DFT results

At the HISS+SOC level, Ca2 O4 Pt1 [Pbam] shows a computed minimum vertical band gap of 4.193 eV.

According to DFT (PBEsol), I4 Ra1 [P-1] has a lowest zone-center optical phonon frequency (negative if imaginary) of 23.39 cm⁻¹.

According to r2SCAN meta-GGA, Al3 Co1 Pd2 [P4/mmm] has a V/N of 13 Å³ per atom.

At the DFT (PBEsol) level, Ge1 Si1 [Pnnm] shows a V/N of 21 Å³ per atom.

According to DFT (PBEsol), Bi_Sb in Ga1 H1 Rb1 Sb1 [P3m1] (1/9 substitution) has a substitutional energy of 0.3 eV.

At the SG4 level, Bi3 In4 [R-3] shows a density of states N(E) averaged over approximately EF ± 0.4 eV of 0.477 states/eV per atom.

According to r²SCAN+rVV10, Ni_Fe in Fe1 In1 Pd6 [P4/mmm] (1/4 substitution) has a density of states N(E) averaged over approximately EF ± 0.4 eV of 0.734 states/eV per atom, a spin polarization near EF of -22.45 %, a net spin magnetic moment per cell of 15.71 Bohr magnetons and a maximum local spin moment of 3.598 Bohr magnetons.

According to SG4, Al1 As2 In5 P2 Sb2 [Pm] has a formation energy per atom of -0.1 eV/atom.

According to vdW-DF-cx, Sb_Se (site 1 of 3) in Cu2 Mg1 Se4 Si1 [Pmn2_1] (1/16 substitution) (remark: doubtful: it includes the strain energy of another functional's geometry) has a substitutional energy of 1.9 eV.

At the PET-OMat-S (machine-learned potential) level, Al1 Fe1 Mg1 O4 [Imma] (remark: not the ground state) shows a bulk elastic modulus of 176 GPa.

According to HSE06 hybrid DFT, Ag_i^0 in Ag6 Au1 Pd1 [P-6m2] (24-atom supercell) has a density of states N(E) averaged over approximately EF ± 0.4 eV of 0.228 states/eV per atom.

At the DFT (PBEsol) level, a (010)-cut slab of cadmium germanium nitride (thickness: approx. 14 Å, indexing: ordered cell, substitution: Zn for outermost Cd) shows an E_vac − E_VBM of 6.2 eV.

According to r²SCAN+D3(BJ)-ATM, Al_Ge in Ge1 O6 Sr2 Zr1 [Fm-3m] (1/4 substitution) (remark: doubtful) has a net spin magnetic moment per cell of 0.333 Bohr magnetons and a maximum local spin moment of 0.031 Bohr magnetons.

At the DFT (PBEsol) level, Mg5Ta4 [I4/mmm] shows a bulk elastic modulus of 82 GPa.

According to r2SCAN meta-GGA, the (010) surface of AuSnInSe3 [Cmcm] (13.9 Å film) has a conduction band minimum below the vacuum level of 4.0 eV.

At the DFT (PBEsol) level, La6 Rh1 Te2 [P-62m] shows a density of states N(E) averaged over approximately EF ± 0.4 eV of 0.974 states/eV per atom.

At the DFT (PBEsol) level, a (010) film of Ca2PbSnO6 (about 12 Å thick (on the ordered crystal's own axes), with S for the outermost O) shows a ⟨dNN⟩ of 2.121 Å, a thickness between the outermost atoms of 12.37 Å and a nearest-neighbor distance between a substituted site and the rest of the film of 2.427 Å.

At the mBEEF level, Ta5Mn [Cmmm] shows a density of states N(E) averaged over approximately EF ± 0.4 eV of 0.955 states/eV per atom.

At the TM level, cesium bromodiiodide [Pnma] (remark: doubtful: it includes the strain energy of another functional's geometry) shows a formation energy per atom of -1.2 eV/atom.

According to HSE06 hybrid DFT, the (0 1 0) Ca1 Cu1 La1 Te3 surface [P2_1/m] (t_film = 4.3 Å) has a ⟨dNN⟩ of 2.822 Å, a separation of the film's two opposite outermost atomic planes of 3.484 Å and a shortest nearest-neighbor distance of 2.585 Å.

At the r2SCAN meta-GGA level, Na_Zr in Al4 C5 Zr2 [R-3m] (1/6 substitution) shows a substitutional energy of 6.4 eV.

At the r²SCAN+SOC level, Ta_Sc in Ga5 Ru1 Sc1 [P4/mmm] (1/4 substitution) shows a density of states N(E) averaged over approximately EF ± 0.4 eV of 0.347 states/eV per atom.

At the r2SCAN meta-GGA level, a neutral S-on-P antisite in Sc4Sb2PS [P2/m] (32-atom cell, from the pure elements) shows a defect formation enthalpy ΔHf of -0.7 eV.

According to HSE06 hybrid DFT, In1 Mg2 N1 [R-3m] has a computed Eg of 0.0 eV.